Simulation summary

## triclinic Au7Sb3 (P-1, no. 2), neutral v_Sb defect (8-fold site), cell size N_atoms = 30
HSE06 results
N(E) within ~0.4 eV of EF: 0.314 states/eV per atom

## tetragonal Zr3Mn2Zn (P4/mmm, no. 123)
r²SCAN+SOC results
N(E) within ~0.2 eV of EF: 0.805 states/eV per atom

## trigonal HfI3 (hafnium triiodide) (P-31m, no. 162)
HSE06+D3(BJ) results
computed maximum bandgap in the neighbourhood of the Fermi energy: 0.727 eV
computed electronic gap between occupied and empty levels: 0.000 eV

## HgSb2 (I41/amd), (110) surface, 8.2 Å film
HSE06 results
remark: doubtful: it includes the strain energy of another functional's geometry
γ_surf: -0.04 J/m^2